Simulation summary

At the r2SCAN meta-GGA level, C2 Nb2 Zr1 (Immm) shows an electron-phonon mass enhancement parameter λ of 0.287 and a 300 K electron mean free path of 10.37 nm.